Formula  Symmetry  System  Functional  Remark  Formation energy [eV]
HfTa2NbC4  #12  neutral vacancy on the Hf sublattice (V_{Hf}), 32-atom cell, from the pure elements  PET-OMat-S (machine-learned potential)  -  5.11
YSc2N3  P4/mmm  neutral Y-on-Sc antisite (site 2 of 3), 48-atom cell, from the pure elements  SevenNet-l3i5 (machine-learned potential)  -  0.49
InAl5N6  #146  neutral vacancy on the N sublattice (V_{N}) (site 4 of 4), 24-atom cell, from the pure elements  PET-OMat-S (machine-learned potential)  -  4.80
HfSSe  #187  neutral S interstitial (S_{i}), 24-atom cell, from the pure elements  SCAN  doubtful: it includes the strain energy of another functional's geometry  0.38
Ti3HfCN3  R3m  neutral N-on-C antisite, 32-atom cell, from the pure elements  PW91  doubtful: it includes the strain energy of another functional's geometry  -2.01
Cd3Zn3Se2Te4  P3m1  neutral Se vacancy (next to 3 Cd and 1 Zn), 36-atom cell, from the pure elements  SevenNet-0 (machine-learned potential)  -  2.78
ZrSnTe4  -  neutral Te vacancy (next to 2 Sn and 1 Zr) in a sheet, 36-atom cell, from the pure elements  PBE  -  0.31
TaNbC2  #166  neutral Ta-on-Nb antisite (Ta_{Nb}), 28-atom cell, from the pure elements  MACE-MPA-0 (machine-learned potential)  -  -0.19
Sc3AlN4  #221  neutral vacancy on the Sc sublattice (V_{Sc}), 32-atom cell, from the pure elements  MACE-MPA-0 (machine-learned potential)  -  8.41
CrFeCoSi  #216  neutral vacancy on the Cr sublattice (V_{Cr}), 32-atom cell, from the pure elements  PBE  doubtful  0.03
NbMo3Se8  #25  neutral vacancy on the Mo sublattice (V_{Mo}) (site 3 of 3), 24-atom cell, from the pure elements  r2SCAN  doubtful: it includes the strain energy of another functional's geometry  5.46
InGaAsSb  #156  neutral In-on-Ga antisite (In_{Ga}), 36-atom cell, from the pure elements  r2SCAN  doubtful: it includes the strain energy of another functional's geometry  0.19